Computed values

Task: estimate the N12 result for magnesium germanium nitride (MgGeN2) (#166) (remark: without LO-TO splitting).
Answer: ω_max(Γ) 677 cm-1